Simulation summary

Within PBEsol on rescaled r2SCAN geometries (VASP), germanium on a phosphorus site at an antiphase domain boundary lying on (110) in cubic GaP in F4̄3m, #216 (after shear displacement parallel to the boundary plane, starting from the ideal structure, defect charge q = -1) (remark: not checked against measurements; the reference site may not be converged) is found to have an E_seg at the site nearest the fault plane, negative for binding of -0.346 eV. Within r2SCAN+rVV10 on rescaled rev-vdW-DF2 geometries, the Al/Ir-terminated (110) face of IrAl with one oxygen atom substituted at a top-layer aluminum site (optimized geometry has O off its nominal site) (remark: the same calculation in rev-vdW-DF2 missed its lab check on pure metals; reference state: a whole plane shifted sideways, so it may depend on the slab's size) is found to have a segregation energy relative to the equivalent site 4.4 Å below the surface (negative if this site is favored) of -2.55 eV. Within PBEsol on r2SCAN geometries, Pd occupying the Ru site at the (110) glide plane, sheared to the top of the [001] slip barrier, in cubic RuAl in Pm3̄m, #221 (remark: not checked against measurements; the reference site may not be converged; the straight path's top, though a path that relaxes sideways is lower) is found to have an E_seg at the site nearest the fault plane, negative for binding of 0.046 eV and a segregation energy at the lowest-energy site near the fault (negative = bound) of -0.012 eV. F in place of one Si atom 3.0 Å below the Co/Si-terminated CoSi(100) surface (F relaxes off the site) was studied in RPBE on rescaled rev-vdW-DF2 geometries (remark: the same calculation in rev-vdW-DF2 missed its lab check on pure metals), where its segregation energy relative to the equivalent site 4.4 Å below the surface (negative if this site is favored) equals -0.27 eV. Within DFT-r2SCAN, P substituting for Cu at the unstable stacking fault for 1/2[11̄0] slip on (110) in cubic Cu in Fm3̄m, #225 (remark: not checked against measurements) is found to have an E_seg at the site nearest the fault plane, negative for binding of -0.647 eV. Substitutional Fe on the W site at a stacking fault on the (110) plane in tetragonal WSi₂ in I4/mmm, #139 (displacement vector 1/4[11̄1]) was studied in DFT-r2SCAN (remark: not checked against measurements), where its E_seg at the site nearest the fault plane, negative for binding equals 0.272 eV and its segregation energy at the lowest-energy site near the fault (negative = bound) equals -0.139 eV. Within DFT-r2SCAN, Pd solute atom at an Ru lattice site, coherent TB on (111), in cubic Ru in Fm3̄m, #225 (remark: not checked against measurements; the reference site may not be converged) is found to have an E_seg at the site nearest the fault plane, negative for binding of 0.267 eV and a segregation energy at the lowest-energy site near the fault (negative = bound) of -0.065 eV. Al-site Co at the (111) ISF in cubic Al in Fm3̄m, #225 was studied in RPBE on r2SCAN geometries (remark: not checked against measurements; the reference site may not be converged), where its E_seg at the site nearest the fault plane, negative for binding equals 0.100 eV and its segregation energy at the lowest-energy site near the fault (negative = bound) equals -0.068 eV.